compound; system; theory; minimum Ag–S distance [Å]; distortion energy of the sheet [eV]
single Ag atom on free-standing monolayer 1H-WS2 with one S of the top layer substituted by O; at the transition state for passing through; r2SCAN+rVV10; 2.41; 8.05